{"formula": "CaYB12", "sg": "P4/mmm, #123", "xc": "r²SCAN", "real part of the dielectric constant at a wavelength of 633 nm": 4.3, "imaginary part of the dielectric function at 633 nm": 0.95}
{"formula": "Hf3Zr3NiSn2", "sg": "P-62m, #189", "xc": "r²SCAN", "450 nm reflectance [%]": 43, "550 nm reflectance [%]": 49, "633 nm reflectance [%]": 52, "650 nm reflectance [%]": 52}